Q: What does DFT-r2SCAN give for SnSi2 (P6/mmm, no. 191) (external pressure of 3 GPa) (remark: doubtful: it includes the strain energy of another functional's geometry)?
A: The ΔH relative to Imma is 381.0 meV per atom.